Calculated properties

| compound | symmetry | case | method | remark | result |
|---|---|---|---|---|---|
| TaWS4 | P-3m1 | - | DFT (r2SCAN) | - | DOS within ~0.4 eV of EF 0.312 states/eV per atom |
| NbMo2N3 | P-6m2 | +0.5% biaxial strain in the (10-10) plane | DFT-PBEsol | - | DOS within ~0.4 eV of EF 0.428 states/eV per atom; E_strained − E_unstrained 1.009 meV/atom; average of the two in-plane principal stresses (tension taken as positive) 3.506 GPa |
| gamma-pentaniobium trisilicide | - | at 2 GPa | optB88-vdW | - | DOS within ~0.4 eV of EF 0.703 states/eV per atom |
| Ti3Mo3Co7 | R3m | -0.75% biaxial strain in the (11-20) plane | DFT (LDA) | - | DOS within ~0.4 eV of EF 1.364 states/eV per atom |
| titanium niobium nitride Ti2NbN3 | C2/m | - | rev-vdW-DF2 | - | DOS within ~0.4 eV of EF 0.415 states/eV per atom |
| vanadium disulfide | Pa-3 | -1% biaxial strain parallel to (001) | DFT-PBEsol | doubtful | DOS within ~0.4 eV of EF 0.919 states/eV per atom; spin polarization P close to the Fermi level 52.13 % |
| titanium platinum nickel silicide Ti2PtNiSi2 | Pmn21 | -0.75% biaxial strain parallel to (010) | rev-vdW-DF2 | - | DOS within ~0.4 eV of EF 0.463 states/eV per atom |
| tungsten tin sulfide WSnS4 | Imma | +1% [010] uniaxial strain | LAK | - | DOS within ~0.4 eV of EF 0.345 states/eV per atom |
| scandium titanium nitride ScTiN2 | R-3m | - | AM05 | - | DOS within ~0.4 eV of EF 0.310 states/eV per atom |
| vanadium gallium oxide V2GaO4 | Fd-3m | +1% biaxial strain parallel to (110) | DFT (LDA) | - | DOS within ~0.4 eV of EF 0.672 states/eV per atom; E_strained − E_unstrained 1.574 meV/atom; average of the two in-plane principal stresses (tension taken as positive) 2.783 GPa |
| tungsten molybdenum rhenium selenide W2MoReSe8 | Pm | +2.4% [100] uniaxial strain | PBE+D3(BJ) | - | DOS within ~0.4 eV of EF 0.318 states/eV per atom; E_strained − E_unstrained 6.412 meV/atom; stress along the uniaxial loading direction (positive for tension) 4.258 GPa |
| GeSi8C3 | Cm | -1% [001] uniaxial strain | rev-vdW-DF2 | - | DOS within ~0.4 eV of EF 0.096 states/eV per atom |
| molybdenum zirconium vanadium selenide Mo2ZrVSe8 | P-3m1 | - | RPBE | - | DOS within ~0.4 eV of EF 0.562 states/eV per atom; spin polarization P close to the Fermi level 26.49 %; largest atomic spin magnetic moment 1.485 μB |
| zirconium monogermanide | Cmcm | - | DFT-PBE | - | DOS within ~0.4 eV of EF 0.410 states/eV per atom |
| Ge2SbAlTe5 | P3m1 | - | rVV10 | - | DOS within ~0.4 eV of EF 0.208 states/eV per atom |
| copper(II) oxide | P63/mmc | - | PBEsol+D3(BJ) | doubtful | DOS within ~0.4 eV of EF 0.941 states/eV per atom |